First-principles data

Cr2Ir5Au [I4/mmm] by LDA (remark: doubtful: it includes the strain energy of another functional's geometry) → energy relative to the composition-weighted average of CrIr3 and CrAu3 in their Pm-3m forms 151.5 meV per atom